Simulation summary

crystal & symmetry & system & method & remark & result \\
\hline
ordered GeSe0.25S0.75 & No. 2 & I-for-Se substitution (ISe), ordered alloy & r2SCAN+rVV10 & this charge state isn't settled & Bader charge of the I atom (defect charge -1) -0.37 e \\
tellurobismuthite (dibismuth tritelluride) & - & I-for-Te substitution (ITe), lattice site of multiplicity 3 and Wyckoff letter a, bonded to 6 Bi, bond lengths averaging 3.27 Å & r2SCAN+rVV10 & - & Bader charge of the I atom (defect charge +1) -0.51 e \\